TaC gate on 2.5 nm HfO$_2$ with a 0.5 nm SiO$_2$ interfacial layer and 3 C in the oxygen plane; PBEsol interface line-up with HSE06 oxide band edges; effective work function (EWF) 4.59 eV
NbN on 2.5 nm HfO2 and 0.4 nm SiO2, cap plane with 3 Sc, oxygen plane with 2 N; PBEsol interface line-up with HSE06 oxide band edges; effective work function (EWF) 4.79 eV
TiN gate on 1.9 nm HfO$_2$ with a 0.7 nm SiO$_2$ interfacial layer, 3 N in the oxygen plane and 4 Ga in the plane of contact; PBEsol interface line-up with HSE06 oxide band edges; effective work function (EWF) 4.74 eV